DFT results

formula	case	functional	remark	log10 of the zero-point-corrected forward rate per second (at 125 °C)	log10 of the zero-point-corrected forward rate per second (at 400 °C)	log10 of the zero-point-corrected reverse rate per second (at 125 °C)	log10 of the zero-point-corrected reverse rate per second (at 400 °C)
Si dangling bond (backed by two Si and one O) near the interface of SiO2 on Si(001) (model 3)	0.7 Å into the Si from interface 2, total charge 0, reaction: Si• + H2 → Si-H + H	HISS + transition-state theory with a kT/h prefactor	one path at one site in one model; the released atom ends up bonded, not free; the same calculation in HSE06 missed its lab check	6.7	9.5	6.7	9.5
Si dangling bond bonded to two C atoms and one N atom near the interface between nitrided SiO2 and 4H-SiC(11-20)	0.6 Å into the 4H-SiC from interface 2, total charge 0, reaction: Si-H → bare Si + H on a nearby anion	HISS + transition-state theory with a kT/h prefactor	one path at one site in one model; the same calculation in HSE06 missed its lab check	-30.9	-12.8	-5.4	2.3